First-principles data

At the r2SCAN molecular dynamics level, the recoil ejection of O from the surface of initially adsorbate-free Ru(0001) slab with O added at an areal density of 11.9 nm⁻² (outermost O atom with 3 O-Ru bonds to the surface, 5.392 eV recoil along the outward surface normal, 0.76 nm² cell, 0 K, single trajectory) shows a force pulling the O back (at 7.06 fs) of 5.02 eV/Å, a force pulling the O back (at 16.97 fs) of 2.51 eV/Å, a force pulling the O back (at 32.61 fs) of 0.83 eV/Å and a force pulling the O back (at 53.61 fs) of 0.26 eV/Å.
At the harmonic transition-state theory on optB88-vdW//rev-vdW-DF2 level, the surface reaction CCO_ads → C2_ads + O_ads on single-crystal Rh(100) (remark: the same calculation in rev-vdW-DF2 missed its lab check on barriers) shows a log10 of the forward rate constant in s⁻¹ (200 °C) of -14.3, a log10 of the forward rate constant in s⁻¹ (300 °C) of -9.7, a log10 of the forward rate constant in s⁻¹ (400 °C) of -6.5 and a log10 of the backward rate constant in s⁻¹ (300 °C, per site at unit coverages) of -1.1.
According to RPBE + defect scattering theory, the rearranged defect that started as N on the Zr site in hexagonal Zr₄Al₃ intermetallic in P6/mmm (initially on the 2e Zr site) (remark: not checked against measurements; a host atom left its site as it relaxed; it's magnetic in only some functionals) has a residual resistivity in the dilute limit (averaged over directions) of 48.1 μΩ cm per at.%.
At the PBEsol on rescaled r2SCAN geometries level, a suspended (001)-oriented film, 1.42 nm in thickness, of tetragonal Os₂Al₃ intermetallic in I4/mmm (10-atomic-layer slab, Al-terminated on both sides, unrelaxed spacing of 1.26 Å to the subsurface Os layer) (remark: not checked against measurements) shows an excess energy over the bulk crystal (0 K) of 0.197 eV/atom and an excess energy per nominal surface area (0 K) of 1.64 J/m².
At the rev-vdW-DF2 level, the band of the bend of OH bonded to two Hf (the lower in wavenumber of 2 such; one mode per cell) at the reacting site before the step O-H* + AlEt3 → O-AlEt2* + C2H6 on hydroxylated m-HfO₂(1̄11) with 2.3 terminal and 2.3 bridging OH groups per nm² (1.3 nm² surface cell) (remark: not checked against measurements) shows an infrared intensity (per cell, field normal to the surface) of 30 km/mol.
At the DFT-LDA level, the bilayer with ZrSe₂ below and ZrSSe above, AbC AcB stacking, ZrSSe layered Se-Zr-S from the bottom (sites labeled bottom to top, uppercase for anions and lowercase for cations, strained to the same lattice parameter) (remark: not checked against measurements; rough, as the gap is nearly or fully closed) shows a valence band maximum relative to the vacuum above of -5.428 eV and a conduction band minimum relative to the vacuum above of -5.357 eV.
At the HSE06 on r2SCAN geometries level, an O atom (bonded to 2 In and 2 Zn at 2.01 to 2.36 Å) in amorphous ternary oxide containing indium and zinc in a mole ratio of 1 to 1 (defect-free quenched configuration #5) (remark: such values missed their lab check; a learned potential made the glass) shows a quadrupole coupling C_Q of ¹⁷O of 2.15 MHz.
At the rev-vdW-DF2 level, Ni(CH₃C(CH₂)CH₃) adsorbate on NiAl(100) with Al termination shows a shortest bond from adsorbate Ni to surface Al of 2.30 Å, a shortest bond from adsorbate Ni to surface Ni of 2.67 Å, a shortest bond from adsorbate C to surface Al of 2.34 Å, a longest Ni-C bond length within the adsorbate of 2.07 Å and a longest C-C bond length within the adsorbate of 1.51 Å.
According to ωB97X-D3(BJ), an intermediate of the gas-phase ligand exchange Ta(CH3O)5 + SiH3N(CH3)2 → Ta(N(CH3)2)(CH3O)4 + SiH3OCH3 (singlet state, old and new bonds both present) has an entropy at 298 K and 1 bar relative to the separated reactants of -228.4 J/(mol K) and a total Hirshfeld charge on the first reactant's atoms of 0.02 e.
According to r²SCAN, the recoil ejection of H from the surface of initially adsorbate-free Mo(110) slab with H added at an areal density of 1.2 nm⁻² (PKA: outermost H with 3 H–Mo bonds to the surface, direction: outward normal, cell: 0.84 nm², temperature: 0 K) (remark: this method missed its lab check on differences between elements' cohesive energies) has a frozen-atom removal energy (to take neutral H far away with every atom frozen) of 3.15 eV.
At the r2SCAN ΔSCF on r2SCAN+rVV10 geometries level, a C atom (bonded to H, 2 C and Mo, and to W of the surface; C-C 1.45 to 1.53 Å, C-Mo 2.32 Å, C-surface W 2.33 Å) of intact adsorbed Mo(C6H6)2 on clean W(110) surface (areal coverage of 0.88 per square nanometer) (remark: its lab check passed, but had no case like this; partly dissociated, with a bond stretched by over 18%) shows a core-level C 1s binding energy (from the Fermi level, calibrated to one measured line) of 284.25 eV.
According to r2SCAN ΔSCF on HSE06 geometries, an added O atom (bonded to 2 Si at 1.62 Å with an angle of 150°; 2.4 Å into the amorphous Si3N4 from the interface) at interstitial O (charge 0; 2.4 Å into the amorphous Si3N4 from the interface) in a stack of Si₃N₄ capped with SiO₂ (remark: atoms' shifts narrowly missed their lab check; one small model of the interface; atoms move off their sites; includes this model's interface dipole) has a core-level O 1s binding-energy shift (relative to the mean line inside the amorphous SiO2 without the defect) of -0.72 eV.
At the r2SCAN+rVV10 level, a surface Ga atom (bonded to 4 O, and to O of the adsorbate; 1.0 Å below the adsorbate-free surface's top heavy atom) beside the adsorbed product of the step O-Ti(OiPr)3* + H2O → O-Ti(OH)(OiPr)2* + iPrOH (earlier: Ti(OiPr)4 binds at O-H and loses OiPr as iPrOH) on amorphous InGaZnO₄ surface at a coverage of 6.9 OH per nm² (areal coverage of 0.86 per square nanometer) (remark: one small patch, and a learned potential made the glass; the surface is metastable, as it has a lower form; the product may have lower forms) shows a shortest bond length Ga-O of 1.86 Å, a longest bond length Ga-O of 1.98 Å and a bond length Ga-O (to the adsorbate) of 1.93 Å.
At the HSE level, the oxygen vacancy with added NH near the interface of orthorhombic HfO₂(100) on amorphous SiO₂ (0.7 Å deep in the o-phase HfO₂, relative to interface 1) (remark: one site in one model; a metastable level; the passivant doesn't stay bonded at the defect; its depth differs with its charge; this method missed its lab check) shows a transition level above valence band of orthorhombic HfO2 (+4/+3) of 2.24 eV, a transition level above valence band of orthorhombic HfO2 (+3/+2) of 1.94 eV and a transition level above valence band of orthorhombic HfO2 (+2/+1) of 2.81 eV.
At the LC-ωPBE + transition-state theory with a kT/h prefactor level, a near-interface dangling-bond defect on a Si atom bonded to three O atoms, in SiO₂ on (001) silicon (model 4) (3.3 Å into the amorphous SiO2 from interface 1, total charge 0, reaction: Si• + HF → Si-F + H) (remark: one path at one site in one model; the released atom ends up bonded, not free; the reactants have a lower arrangement; not checked against measurements) shows a log10 of the zero-point-corrected forward rate per second (at 125 °C) of -0.5 and a log10 of the zero-point-corrected forward rate per second (at 400 °C) of 5.2.
At the ωB97M-V/SMD//B3LYP-D4 level, the second transition state for H₃PO₄-assisted hydrolysis of the Si–N bond in the SiCN cluster model SiF₃-N(CH₃)SiH₃ in aqueous solution (3 further explicit waters, etchant at 1 mol/L, associative path; at this point: 2 H transfers) shows a Si-N Wiberg bond order (bond to the leaving group) of 0.65, an intrinsic atomic orbital charge on the central Si of 1.97 e and an intrinsic atomic orbital charge on the leaving N of -0.94 e.
According to PBEsol ΔSCF on r2SCAN+rVV10 geometries, an F atom (in C2F3O2; bonded to C; one of 3 alike) of reacted CF3COOH (split into C2F3O2 (on Zr) and H (on O)) on clean monoclinic ZrO₂(1̄11) slab (areal coverage of 0.75 per square nanometer) (remark: not checked against measurements; other products may be lower) has a core-level F 1s binding-energy shift (relative to F bonded to C in gaseous CF3COOH) of -1.56 eV.
According to r2SCAN+rVV10, an MFM capacitor at V = 0 (film: Pca21 Hf₀.₅Zr₀.₅O₂ (111), both electrodes: Ru (0001)) (6 cation planes thick, ordered alloy, hcp Ru strained to fit the film, abrupt single-domain model, polarization counted from cubic fluorite, with Hf in place of all the outermost cations at its top interface, polarized away from the top interface, planes counted from the interface that the polarization points away from) (remark: not checked against measurements) has a density of states at the Fermi level in cation plane 1 of 0.12 per eV per cation, a density of states at the Fermi level in cation plane 2 of 0.0055 per eV per cation, a density of states at the Fermi level in cation plane 3 of 0.00028 per eV per cation, a density of states at the Fermi level in cation plane 4 of 0.00036 per eV per cation, a density of states at the Fermi level in cation plane 5 of 0.0065 per eV per cation and a density of states at the Fermi level in cation plane 6 of 0.13 per eV per cation.
According to HSE, Cl on O's site next to Cl on O's site in Cu2O in Pn-3m (in its lowest form at each charge) (remark: the supercell may bias an open shell's anisotropy; it may have changed its form; not checked against measurements) has a transition level above the valence band top at a hydrostatic volume change of +1.5% (+1/0) of 1.173 eV and a transition level above the valence band top at +2% biaxial strain in the (001) plane in the most favourable orientation (+1/0) of 0.937 eV.
According to TASK, an As dangling bond (backed by one As, one Ga and one In) with added O near the interface of Al₂O₃ on As-terminated In₀.₅Ga₀.₅As(001) (0.9 Å below the upper Al₂O₃/As-terminated In₀.₅Ga₀.₅As(001) interface (interface 1), in the In₀.₅Ga₀.₅As) (remark: one site in one model; a metastable level in HSE06; a lower structure may be missing; the passivant doesn't stay bonded at the defect; the defect moves or rebonds away from this site; the same calculation in HSE06 missed its lab check) has a transition level above valence band of In0.5Ga0.5As (-2/-3) of 0.16 eV.
At the r2SCAN molecular dynamics level, a recoiling Sb atom in Sb2Te3 (tetradymite structure, bonded to 6 Te, 140-atom cell at 0 K, at r2SCAN+rVV10's lattice, kicked about 3° off the line of one of its bonds, towards that neighbour, 3° from pointing at a bonded neighbour, 54° from the c axis, on a line that passes 0.1 Å from the Te atom 3.0 Å ahead, one trajectory after a recoil of 14.3 eV) shows a kinetic energy of the struck atom (at 862.8 fs) of 0.06 eV and a kinetic energy of the struck atom (at 1290.3 fs) of 0.02 eV.
According to r2SCAN with HSE06 band edges, a beryllium dopant on a germanium site (BeGe) in alpha-quartz GeO₂ in P3₁21 (remark: not converged with the cell's size; the host's gap may be too narrow; the carriers probably lie mostly on the host's atoms) has a transition level above valence band (+3/+2) of 1.00 eV and a transition level below conduction band (+3/+2) of 4.48 eV.
At the PBEsol on r2SCAN+rVV10 geometries level, a T-phase (P4mm) PbTiO₃ (001) layer between two grounded Pt (001) contacts (17 cation planes (TiO₂ termination), fcc Pt in-plane strained to match the film, abrupt single-domain, top-side terminal cations entirely replaced by Al, P up with the top interface on its head side) (remark: not checked against measurements; carriers spilled into the film in r2SCAN+rVV10, so barriers and fields reflect a pinned band edge, not the interface) shows a shift of the top interface's electron barrier from the stoichiometric interface's of -0.31 eV.
At the LAK on r2SCAN geometries level, a Zn atom (neighbours O at 1.93, 1.99, 2.14 and 2.32 Å; H at 1.65 Å; nearest metal Zn at 2.65 Å; 1.65 Å from the defect) at interstitial H (charge -1; as H on metal; nearest metals Zn at 1.7 Å, Zn at 1.7 Å, Ga at 2.6 Å, Ga at 3.1 Å and In at 3.3 Å) in a-InGaZnO (In:Ga:Zn = 1:4:1) (remark: such values missed their lab check; a learned potential made the glass; usually not the lowest form at this charge) shows a quadrupole coupling C_Q of ⁶⁷Zn of 24.9 MHz and a field-gradient asymmetry η of 0.27.
At the r2SCAN+rVV10 level, the band of the skeletal bend at CH bonded to two C and Co (the higher in wavenumber of 2 such; 2 modes per cell) at the reacting site after the step aniline → NHPh* + H* (aniline dissociates at a bond to H) on clean Co(0001) surface (0.8 nm² surface cell) (remark: not checked against measurements; the product may have lower forms) shows an infrared intensity (per cell, field normal to the surface) of 0.5 km/mol.
At the HSE06 on r2SCAN+rVV10 geometries level, Pca2₁ HfO₂ with 6.25% Sn on the cation sites ((111) layer under equibiaxial strain of +2%, one Hf₃₀Sn₂O₆₄ special quasi-random cell, domain-wall-free switching through Pbcm with oxygen displaced across the cation layers) shows a calculated band gap (at the transition state) of 5.22 eV.
At the DD-PBE0 on HSE06 geometries level, a cobalt dopant on a lanthanum site (CoLa) in hexagonal La₂O₃ in P3̄m1 (charge -2, spin 1, about C1 symmetry, nucleus: La with 7 O at 2.38 to 2.76 Å, 4.78 Å from the atom with the most spin) shows a net spin on the atom (in its Voronoi cell) of 0.002 electrons.
According to HSE, interstitial Co in HfZrO4 in P-1 (an ordered alloy) (remark: a lower state may be missing; less sure for a partly filled d or f shell; the host's gap may be too narrow; this method missed its lab check) has a transition level above valence band (0/-1) of 4.99 eV and a transition level below conduction band (0/-1) of 0.45 eV.
According to r2SCAN+rVV10, the band of the antisymmetric deformation of CH3 bonded to O (4 modes per cell) at the reacting site after the step O-Hf(OMe)3* + H2S → O-Hf(OMe)2(SH)* + MeOH (earlier: Hf(OMe)4 monomer binds at O-H and loses OMe as MeOH) on SiO₂(101) (α-cristobalite, 4.9 single silanols/nm²) (1.6 nm² surface cell) (remark: such values missed their lab check in r2SCAN+rVV10; the product may have lower forms) has a harmonic wavenumber (intensity-weighted mean) of 1487 cm-1 and a harmonic wavenumber with D in place of H of 1072 cm-1.
According to LAK on r2SCAN geometries, an O atom (bonded to 1 In and 2 Ga; 3.53 Å from the defect) at an O vacancy (charge 0; the missing O was bonded to 1 In and 2 Ga; nearest metals Ga at 1.5 Å, In at 1.8 Å, Ga at 2.3 Å, Ga at 3.2 Å and Ga at 3.4 Å) in amorphous ternary oxide containing indium and gallium in a mole ratio of 1 to 5 (remark: such values missed their lab check; a learned potential made the glass) has a quadrupole coupling C_Q of ¹⁷O of 5.27 MHz.
At the transition-state theory on r2SCAN+rVV10 level, one N2 molecule in amorphous phase of As₂Se₃ (diffusion bottleneck in a single cell, its center 2.17 Å from the closest atom of the guest-free glass, closest contact d(N–As) = 2.96 Å) (remark: not checked against measurements; a learned potential made the glass; one of the path's saddles is unconfirmed, so the barrier may be too low; a lower path may be missing; the top is approximate, as no saddle converged; uncertain by an order of magnitude or more; a real film may be far more permeable) shows a log10 of the permeability in mol/(m s Pa) (that cell's, dilute gas, 25 °C) of -31.6, a log10 of the permeability in mol/(m s Pa) (that cell's, dilute gas, 200 °C) of -25.4 and a log10 of the permeability in mol/(m s Pa) (that cell's, dilute gas, 400 °C) of -22.1.
According to r2SCAN+rVV10, a rearranged form of bare C54-TiSi2(001), after adsorbing 15.3 O per nm² (1.57 nm² cell) (remark: a rebuilt layer, which a real surface needn't reach) has a number of broken back bonds in the cell of 56.